Simulation summary

a V_N–2H complex near the Al2O3/GaN(0001) interface (6.2 Å inside GaN from interface 2, Al2O3/GaN on the (000-1) N face) was studied in r²SCAN (remark: one site in one model; the passivant doesn't stay bonded at the defect; not checked against measurements), where its binding energy (positive if bound) relative to 2 separate atoms of interstitial H 5.1 Å into the GaN (Fermi level at the VBM of GaN) equals -0.16 eV.